Computed values

crystal, symmetry, theory, result
Zn₄VTi₅, P4/mmm, r²SCAN, "relative change in magnetic moment per unit volumetric strain, (dM/M)/(dV/V) 1.53; incompressibility K 124 GPa"
UTlRbBr₆, P3̄1c, r2SCAN+U, NN U–Br separation 2.80 Å; NN Tl–Br separation 3.32 Å; NN Rb–Br separation 3.47 Å
In₂Pd₅Hf, I4/mmm, r²SCAN, Bader volume averaged over Hf sites 12.8 Å^3; Bader volume averaged over Pd sites 17.5 Å^3; Bader volume averaged over In sites 16.1 Å^3
Eu₂SiO₃Cl₂, I4/m, r²SCAN, energy above the hull (EAH) 0.0 meV atom⁻¹; cohesive energy per atom 5.57 eV/atom; ρ 5.08 g/cc